{"formula": "rhombohedral bismuth triselenide", "case": "nanosheet, 2 ML", "xc": "PET-OMAD-S+D3(BJ) (machine-learned potential)", "cleavage energy [J/m2]": 0.65}